Simulation summary

ZrCr₂Se (space group Cmcm)
functional: MS2
remark: not the ground state; doubtful: it includes the strain energy of another functional's geometry
formation energy: -0.06 eV atom⁻¹

C15 TaV2 (space group Fd-3m)
functional: vdW-DF2
formation energy: -0.09 eV atom⁻¹

Cu2O3 (space group Fdd2)
functional: optB88-vdW
remark: doubtful: it includes the strain energy of another functional's geometry
formation energy: -0.66 eV atom⁻¹

Ta₂Nb₂C₃ (space group R3̄m), superlattice with 2/2 periodicity
functional: r²SCAN
formation energy: -0.73 eV atom⁻¹

YBiO₃ (space group P3̄m1), superlattice with 2/2 periodicity
functional: LDA
remark: doubtful: it includes the strain energy of another functional's geometry
formation energy: -2.63 eV atom⁻¹

Co₂PtCu₃ (space group Amm2)
functional: r²SCAN
remark: doubtful: it includes the strain energy of another functional's geometry
formation energy: 0.05 eV atom⁻¹

MoWO₆ (space group P3), superlattice with 1/1 periodicity
functional: r²SCAN
formation energy: -2.15 eV atom⁻¹

Sc₂HfIn (space group P4/mmm)
functional: PET-OMat-S (machine-learned potential)
formation energy: -0.23 eV atom⁻¹

Mg₂PdCu₃ (space group R3̄m)
functional: PBEsol
formation energy: -0.28 eV atom⁻¹

Pb2CdHgS3Se (space group R3m), 1 + 1 superlattice
functional: optB88-vdW
remark: doubtful: it includes the strain energy of another functional's geometry
formation energy: -0.62 eV atom⁻¹

MoWCr₂Ni₂ (space group Imm2), superlattice with 1/1 periodicity
functional: r2SCAN-L
remark: doubtful: it includes the strain energy of another functional's geometry
formation energy: 0.08 eV atom⁻¹

AgInSeS (space group R-3m), 2 + 2 superlattice
functional: PBEsol
formation energy: -0.35 eV atom⁻¹